| Formula | Symmetry | Case | Theory | Remark | Ionization energy [eV] |
|---|---|---|---|---|---|
| TiHf₃S₄Se₄ | Cm | 2D sheet, 1L | LDA | - | 5.8 |
| YTaN2O | Pmc21 | (010) surface, 12.2 Å film | HISS+SOC | - | 6.1 |
| CoCuK₂H₆ | P-3m1 | (11-20) face, film thickness 8.3 Å | LDA | - | 3.5 |
| Ba₅O₄ | I4/m | (101) face, film thickness 9.3 Å | r2SCAN+D3(BJ) | - | 2.4 |
| MoW₃S₄Te₄ | Cm | 2D sheet, 1L | r2SCAN+rVV10 | - | 5.2 |
| ordered SrSe₀.₈Te₀.₂ | I4/m | (001) face, film thickness 9.4 Å | BEEF-vdW | - | 4.7 |
| Pb₄SSe₂Te | R3m | (11-20) face, film thickness 8.7 Å | HSE03 | - | 4.9 |
| Cs2InBiI6 | R-3 | (10-10) surface, 7.7 Å film | BEEF-vdW | - | 5.7 |
| CrRbCl₃ | C2/c | (100) face, film thickness 12.0 Å | r2SCAN | not the ground state | 3.9 |
| CuV2O6 | P-1 | (110) surface, 12.8 Å film | HSE06 | - | 9.1 |
| PbCl₂ | - | (001)-oriented slab, about 9 Å thick, with fluorine in place of the outermost chlorine | LDA | - | 6.4 |
| BiSc₂SbTe₆ | Pm | 2D sheet, 2L | r2SCAN+rVV10 | doubtful | 6.0 |